DFT results

| Compound | Symmetry | Theory | Remark | Highest optical phonon frequency at Γ [cm-1] |
|---|---|---|---|---|
| In3Ga4Ge2 | No. 189 | SevenNet-l3i5 (machine-learned potential) | without LO-TO splitting | 122 |